DFT results

1. A15 PdTi₃: AM05 computed band gap 0.00 eV